cubic La₂O₃(110) covered by orthorhombic Na₂S₅(110) / r2SCAN+rVV10 / work of separation (WoS) 0.445 J m⁻² / shortest film–substrate distance 2.28 angstrom / interfacial dipole 0.367 eV
orthorhombic Sr₂Si(001) covered by cubic Cu(100) / r2SCAN+rVV10 (remark: this method failed a lab check: work of separation) / work of separation (WoS) 1.66 J m⁻²
F-43m VFeSb(110) on I-42d CuInS2(110) / r2SCAN+rVV10 / work of separation (WoS) 2.08 J m⁻² / shortest film–substrate distance 2.20 angstrom / interfacial dipole -0.0525 eV
bilayer W2FeCl10 / r2SCAN+rVV10 / reversible work of separation per unit interface area 0.220 J m⁻² / shear stiffness Ks 10.5 GPa/nm / vertical distance between the layers' facing surface atoms 2.56 angstrom
rhombohedral Bi₂Te₃(0001) covered by rhombohedral NaInS₂(101̄4) / r2SCAN+rVV10 / work of separation (WoS) 0.298 J m⁻² / shortest film–substrate distance 3.30 angstrom / interfacial dipole 0.103 eV
cubic ZnGa₂O₄(111) covered by hexagonal K₃As(101̄0) / r2SCAN+rVV10 / work of separation (WoS) 2.20 J m⁻² / shortest film–substrate distance 2.28 angstrom / interfacial dipole -0.624 eV
rhombohedral CaPdF₆(011̄2) covered by hexagonal WSe₂(0001) / r2SCAN+rVV10 / work of separation (WoS) 0.250 J m⁻² / shortest film–substrate distance 2.87 angstrom / interfacial dipole -1.59 eV
SiTe₂ (2L) / r2SCAN+rVV10 (remark: this method failed a lab check: work of separation) / reversible work of separation per unit interface area 0.297 J m⁻²